Calculated properties

- tetragonal CaAu6Si2 [P4/mmm], neutral Si on the Au site (8-fold site), 36-atom cell: DFT-r2SCAN average nearest-neighbor outward relaxation at the defect site -0.066 Å, maximum change in position of a host atom 0.226 Å
- monoclinic Tl4Cr2F2I3Cl3 [C2]: SevenNet-l3i5 (machine-learned potential) cell volume per atom 30.3 Å^3/atom
- orthorhombic Cs4HBr3 [Cmmm]: DFT-HSE06 theoretical widest band gap in the vicinity of the Fermi level 4.044 eV, theoretical gap between the highest occupied and lowest unoccupied levels 4.044 eV
- tetragonal Rh2NiAl3 [P4/mmm], (101) surface, 11.2 Å film: HISS theoretical Eg 0.00 eV
- ScZr5Zn4 [P4/mmm], (110) surface, 6.9 Å film: DFT-r2SCAN density of states within about 0.2 eV of the Fermi energy 1.047 states/eV per atom
- Sr2PtZn7 [C222], Ni substituting for Zn (site 4 of 5), 1 in 21: DFT-PBEsol (remark: doubtful) substitution energy E_sub 0.27 eV
- Sr5S4Se [C2/m], (100) surface, 6.1 Å film: DFT (LDA) (remark: doubtful: it includes the strain energy of another functional's geometry) surface energy σ 1.33 J/m^2
- tetragonal Pd4Au5 [I4/mmm], (100) surface, 17.0 Å film: DFT-HSE06 work function 4.90 eV
- rhombohedral BiSbSeTe2 [R3m]: rev-vdW-DF2 E_f -0.21 eV per atom
- cubic V3Te [Pm-3n]: r2SCAN-L density of states within about 0.4 eV of the Fermi energy 0.665 states/eV per atom
- Ta6C3N [R3], Ge substituting for C (site 3 of 3), 1 in 12: DFT-HSE06 (remark: doubtful: it includes the strain energy of another functional's geometry) substitution energy E_sub 4.56 eV
- monoclinic ordered Ti2In0.5Ga0.5 [C2/m]: r2SCAN+SOC E_f -0.30 eV per atom
- rhombohedral MoB3 [R-3m]: TM density of states within about 0.4 eV of the Fermi energy 0.116 states/eV per atom
- orthorhombic Mn2Co3Si [Cmmm]: DFT-PBEsol bulk modulus 232 GPa
- orthorhombic InGaPSb [Pmm2], (100) surface, 14.7 Å film: DFT-PBEsol surface energy σ 0.40 J/m^2
- Mo3Pd13 [Amm2], neutral Mo vacancy (next to 1 Mo and 11 Pd), 32-atom cell, Mo-rich: PET-OMAD-S (machine-learned potential) energy of formation 1.54 eV